First-principles data

PbPr2Se4 [I-42d] by HSE -> density 7.20 g/cm³, energy above competing phases 27 meV/atom; vs experimental value: PbPr2Se4 (cubic, I-43d): density 7.3531 g/cm³ (X-ray density)